formula; symmetry; system; functional; result
tetragonal PtNi2Si2 (platinum nickel silicide); P4/mbm, No. 127; -; r2SCAN meta-GGA; mean atomic volume 12.1 Å3/atom
hexagonal intermetallic Ba2CuAu; P6_3/mmc, No. 194; +1.5% [1-100] uniaxial strain; r2SCAN+D4; "electronic DOS in a window of about ±0.2 eV centered on the Fermi energy 0.646 states/eV per atom; energy difference ΔE with respect to the unstrained lattice 0.935 meV per atom; σ (uniaxial, tension positive) 0.533 GPa"
monoclinic Sn7S2Se2Te3; C2/m, No. 12; -; GGA-PBEsol; ΔE_f -0.37 eV atom⁻¹
cubic calcium monoselenide (CaSe); F-43m, No. 216; -; r2SCAN meta-GGA; mean atomic volume 35.3 Å3/atom